DFT results

According to r2SCAN, FeNi3 (Pmmn) has an interband ε2 (3 eV) of 13 and an interband ε2 (5 eV) of 5.1.